Calculated properties

hydrogen adatom layer on the RuAl(110) surface exposing both aluminum and ruthenium, 1.01 nm² cell
functional: rev-vdW-DF2
WF at 15.8 per nm²: 5.11 eV
average net Bader charge on each adsorbate at 15.8 nm^-2: -0.36 e
WF at 17.8 per nm²: 5.12 eV
average net Bader charge on each adsorbate at 17.8 nm^-2: -0.28 e
WF at 21.7 per nm²: 4.97 eV
average net Bader charge on each adsorbate at 21.7 nm^-2: -0.21 e